DFT results

r2SCAN+rVV10 gives LiGe2Br5 (Imm2, No. 44) a magnetic moment per atom of 0.00 Bohr magnetons per atom.
r2SCAN+rVV10 gives Hf3O2S4 (Pnnm, No. 58) a formation energy of -2.41 eV per atom.
r2SCAN gives RuOs2GaAlSi3 (P-1, No. 2) a V/N of 14.2 A^3/atom.
r2SCAN+rVV10 predicts that V6GeAs (Pm-3) has a magnetic moment per atom of 0.00 Bohr magnetons per atom.
r2SCAN+rVV10 predicts that MgIn3ON3 (Pmc21, No. 26) has a V/N of 14.7 A^3/atom.
r2SCAN predicts that Mg2BC (R3m, No. 160) has a V/N of 11.5 A^3/atom.
r2SCAN predicts that Nb3AlC2 (P63/mmc, No. 194) has a formation energy of -0.64 eV per atom.
r2SCAN gives the (111) surface plane of Co3Ge3Si4 (Im-3m, No. 229) (spin-restricted) a work function Φ of 4.50 eV.
GW (G₀W₀@r2SCAN) gives CdSc2O4 (Fd-3m, No. 227) (start: r²SCAN) a computed energy band gap of 4.94 eV.
r2SCAN gives MgNb2Co3Sb3 (Imm2, No. 44) a crystal density of 7.95 g/cm³, an E_compound − E_competing phases of -39 meV/atom and an energy of cohesion of 4.42 eV per atom.
Boltzmann equation in r2SCAN gives CaCuSF (P4/nmm, No. 129) a coherence fraction κC/(κP + κC) at 300 K from r2SCAN BTE calculations of 15.42 %, a ratio of largest to smallest principal lattice thermal conductivity at 300 K from the phonon Boltzmann equation at the r²SCAN level of 2.68, a 300 K lattice thermal conductivity (LTC) in the lowest-κ direction from r2SCAN Boltzmann transport calculations of 0.93 W/m-K, a ⟨Γ/ω⟩ (phonon BTE, r2SCAN, 300 K) of 7.99 % and a mean phonon thermal conductivity at 300 K calculated with the r2SCAN functional of 2 W/m-K.
r2SCAN+rVV10, quasi-harmonic to first order predicts that A7 P (R-3m) has a linear thermal expansivity α averaged from 300 K to 1000 K using the r2SCAN meta-GGA of 14.3 10⁻⁶/K, a (∂P/∂T)_V at 300 K (r2SCAN) of 2.13 MPa/K, a r2SCAN Grüneisen parameter γ at 300 K of 0.94 and an average linear CTE at 300 K (r2SCAN) of 13.6 10⁻⁶/K. Experiment gives P (white, I-43m) a Grüneisen parameter of 1.28 (293 K, from expansion) and a linear thermal expansion coefficient of 124 10⁻⁶/K (mean value, solid below melting point).